Computed values

Q: What does DFT-PBE give for a two-dimensional (2D) nanosheet of InSb3Te6 [Cm] (1 monolayer) (remark: doubtful)?
A: The electron affinity χ is 4.52 eV.

Task: estimate the revPBE result for a two-dimensional (2D) nanosheet of TiPt2TeSSe4.
Answer: electron affinity χ 4.60 eV